Calculated properties

Compound	System	Theory	Lowest Wiberg bond order from Ru to the ligand's ring N	Highest Wiberg bond order from Ru to the ligand's ring N	Lowest Ru–OH2 Wiberg bond index	WBI_max(Ru–OH₂)
aqueous-phase [Ru(C$_2$H$_3$N$_3$)$_2$(H$_2$O)$_4$]2+	octahedral, singlet, ligand bound by 2 ring N, protonated at ring N ×2; ligand, in any protonation state: 1,2,4-triazole	ωB97M-V/SMD//B3LYP-D4 with no outer waters	0.45	0.47	0.24	0.30